First-principles data

N12 gives Sb substituting for Ge (next to 6 Co and 3 Ti) in TiCoGe (P31m) (1 in 9) (remark: doubtful: the cells may be in different spin or electronic states, so their differences needn't come from the stated change) an electronic density of states near the Fermi level (within about 0.4 eV) of 0.819 states/eV per atom, a spin polarization P close to the Fermi level of -0.18 %, a net spin magnetic moment per cell of 0.203 μ_B and a maximum local spin moment of 0.299 μ_B. r²SCAN gives the neutral point defect Vac_Ca (site 2 of 2) in Ca3Pt4Ga4 (#121) (33 atoms/cell) an electronic density of states near the Fermi level (within about 0.4 eV) of 0.373 states/eV per atom. rVV10 gives the neutral point defect Cr_Sb in CrSb3S8 (#166) (24 atoms/cell) an electronic density of states near the Fermi level (within about 0.4 eV) of 0.382 states/eV per atom, a spin polarization P close to the Fermi level of 15.87 %, a net spin magnetic moment per cell of 6.915 μ_B and a maximum local spin moment of 2.617 μ_B. HISS predicts that the point defect Zn_Ga in TiMo2GaC2 (#194) (on 1 of 8 sublattice sites) has an electronic density of states near the Fermi level (within about 0.4 eV) of 0.318 states/eV per atom. MS-B86bl predicts that the neutral point defect Vac_In in LaPd3In2 (#194) (36 atoms/cell) has an electronic density of states near the Fermi level (within about 0.4 eV) of 0.538 states/eV per atom. r2SCAN+D3(BJ)-ATM predicts that Ti4V2C3N3 (#99) has an electronic density of states near the Fermi level (within about 0.4 eV) of 0.407 states/eV per atom. r²SCAN gives Mn23C6 (Fm-3m) (remark: doubtful) an electronic density of states near the Fermi level (within about 0.4 eV) of 0.700 states/eV per atom, a spin polarization P close to the Fermi level of 6.17 % and a maximum local spin moment of 3.490 μ_B. r²SCAN gives AgSn4 (#68) an electronic density of states near the Fermi level (within about 0.4 eV) of 0.410 states/eV per atom. r²SCAN gives the point defect Zn_Ni (next to 4 Co, 4 Fe and 4 Ni) in MnFeCo2Ni4 (#99) (on 1 of 16 sublattice sites) an electronic density of states near the Fermi level (within about 0.4 eV) of 0.695 states/eV per atom, a spin polarization P close to the Fermi level of -51.78 %, a net spin magnetic moment per cell of 49 μ_B and a maximum local spin moment of 3.561 μ_B. MS-PBEl gives the point defect Bi_Ru (next to 8 Ru and 6 Si) in Ru5Si3 (#55) (on 1 of 20 sublattice sites) an electronic density of states near the Fermi level (within about 0.4 eV) of 0.553 states/eV per atom. OFR2 gives Pb substituting for In (site 3 of 4) in AgIn4Bi (Pm) (25% Pb) an electronic density of states near the Fermi level (within about 0.4 eV) of 0.437 states/eV per atom. SCAN gives a neutral Al-on-Y antisite in Y3AlO (Pm-3m) (40-atom cell) an electronic density of states near the Fermi level (within about 0.4 eV) of 0.567 states/eV per atom. r²SCAN gives the point defect Gd_Nb (4-fold site) in Nb3Si2 (#127) (on 1 of 18 sublattice sites) an electronic density of states near the Fermi level (within about 0.4 eV) of 0.520 states/eV per atom, a spin polarization P close to the Fermi level of 0.11 %, a net spin magnetic moment per cell of 7.112 μ_B and a maximum local spin moment of 7.099 μ_B. GGA-PBEsol predicts that Sc6GaAl (Amm2) has an electronic density of states near the Fermi level (within about 0.4 eV) of 1.332 states/eV per atom. r²SCAN gives the point defect Ru_Rh in Nb2Mn3Rh (#194) (on 1 of 6 sublattice sites) an electronic density of states near the Fermi level (within about 0.4 eV) of 1.042 states/eV per atom. r2SCAN+rVV10 gives a neutral Ni vacancy (site 1 of 2) in RhCo2Ni3Al6 (P4/mmm) (48-atom cell) an electronic density of states near the Fermi level (within about 0.4 eV) of 0.366 states/eV per atom, a spin polarization P close to the Fermi level of 10.47 %, a net spin magnetic moment per cell of 6.172 μ_B and a maximum local spin moment of 0.865 μ_B. GGA-PBEsol gives the point defect Ni_Co in IrRhCoCu (#156) (on 1 of 9 sublattice sites) an electronic density of states near the Fermi level (within about 0.4 eV) of 1.052 states/eV per atom, a spin polarization P close to the Fermi level of 1.49 %, a net spin magnetic moment per cell of 24.24 μ_B and a maximum local spin moment of 1.872 μ_B. GGA-PBEsol gives the point defect Sb_S in TaSnS2Se2 (#164) (on 1 of 8 sublattice sites) an electronic density of states near the Fermi level (within about 0.4 eV) of 0.377 states/eV per atom. GGA-PBEsol predicts that HfTi4Zn5 (P4/mmm) has an electronic density of states near the Fermi level (within about 0.4 eV) of 0.679 states/eV per atom. LDA gives the point defect Sb_P (site 3 of 5) in ordered NbAs0.375P0.625 (#25) (x_Sb = 20%) an electronic density of states near the Fermi level (within about 0.4 eV) of 0.358 states/eV per atom. rMS-RPBEl predicts that TiTa2WN4 (P3m1) has an electronic density of states near the Fermi level (within about 0.4 eV) of 0.240 states/eV per atom. SOGGA predicts that Mg3RuPd2In3 (#189) has an electronic density of states near the Fermi level (within about 0.4 eV) of 0.456 states/eV per atom. LDA gives a neutral Pt vacancy in PtPd4Se8 (R-3m) (52-atom cell) (remark: doubtful) an electronic density of states near the Fermi level (within about 0.4 eV) of 0.430 states/eV per atom. GGA-PBEsol predicts that Pu4Bi3Sb (#221) has an electronic density of states near the Fermi level (within about 0.4 eV) of 3.772 states/eV per atom, a spin polarization P close to the Fermi level of 92.95 %, a maximum zone-centre phonon frequency ω_max of the modelled cell of 125.3 cm⁻¹, a maximum local spin moment of 4.921 μ_B and a ΔE_mix vs. Fm-3m PuBi and Fm-3m PuSb of 4.823 meV/atom.